| formula | space group | case | theory | result |
|---|---|---|---|---|
| ordered Mg₀.₅Zn₀.₅Se | P3m1 | uniaxially strained by +3% along [0001] | PET-MAD-S 1.6+D3(BJ) (machine-learned potential) | ΔE vs. the undeformed cell 5.858 meV per atom; σ (uniaxial, tension positive) 2.576 GPa |
| Ga₂In₄Se₃Te₃ | P3m1 | at 4 GPa | DFT-LDA | computed smallest valence-to-conduction band gap at the same k-point 0.251 eV |
| TaV₇ | I4/mmm | - | DFT (PBEsol) | cell volume per atom 14 Å3/atom |
| AgSe₂Y | R-3m | using the ScAgSe₂ cell parameters | rVV10 | direction-averaged hole mass mh (harmonic mean) 0.276 m0 |